Calculated properties

DFT-PBE gives DyPd2Ga in P63/mmc a shear modulus of 35.7 GPa and a Young's modulus of 96 GPa.
DFT-PBE gives Mg₅NiMnO₈ in Immm a density of 4.12 g/cm³, an energy above competing phases of 194 meV/atom, a cohesive energy of 4.82 eV/atom and a states at Fermi level of 0.09 per eV per atom.
DFT-PBE gives Ag₅AsS₄ in Cmc2₁ a volume of 22.2 Å³ per atom.
Measurements on Cd(OH)2 (hexagonal, P-3m1) find a formation enthalpy of -1.162 eV/atom (298 K). r2SCAN+D3 predicts that Cd(OH)₂ in P31m has a formation energy of -1.14 eV per atom.
HSE06 with spin-orbit coupling predicts that ScMgGa in F-43m has an excess of the least direct gap over the band gap by HSE06 with spin-orbit coupling of 0.29 eV and a narrowing of HSE06's band gap by spin-orbit coupling of 0.00 eV.
an optimally tuned hybrid with spin-orbit coupling predicts that CsScS₂ in I4̄2d has a calculated band gap of 4.95 eV.
DFT-HSE06 predicts that TlCdO2Cl in C2/m has a formation energy of -0.83 eV per atom.
r2SCAN+U predicts that BeNi₂F₉ in P1 (remark: the magnetic order is undecided) has a magnetic moment of 0.08 μB per atom.